Simulation summary

compound & space group & functional & result \\
\hline
In$_{5}$Bi & C2/m & r²SCAN & resistivity times mean free path along worst axis 11.8 ×10⁻¹⁶ Ω m² \\
Ba$_{4}$TeSe$_{2}$S & Imma & r2SCAN+rVV10 & hole mass (along a) 0.60 m_e; hole mass (along b) 0.78 m_e; hole mass (along c) 1.4 m_e \\
K2MgZrSe4 & P2/m & r2SCAN+rVV10 & quadrupole coupling size (Zr) 20.7 MHz; highest NQR line (Zr) 6.20 MHz \\
Bi$_{2}$CuO$_{4}$ & I4cm & r²SCAN & distance to the next valence band of its spin 0.72 eV \\
Pd$_{5}$Cu$_{2}$Sn & I4/mmm & r²SCAN & permittivity at 633 nm (ε1) -8.1; permittivity at 633 nm (ε2) 17 \\
FeRhAs$_{4}$ & P2/m & r²SCAN & electrons per atom (filled shells, As 4p) 3.4; band centre from the Fermi level (filled shells, As 4p) -3.78 eV \\
LaY2GaC & P4/mmm & r²SCAN & mean Bader basin volume (La) 24.1 Å³; mean Bader basin volume (Y) 18.4 Å³; mean Bader basin volume (Ga) 43.7 Å³; mean Bader basin volume (C) 19.0 Å³ \\
BaCaFeN$_{2}$ & C2/m & r²SCAN & electron mass (at 5° from [10−1]) 1.9 m_e; electron mass (along b) 2.1 m_e; electron mass (at 24° from [101]) 8.7 m_e \\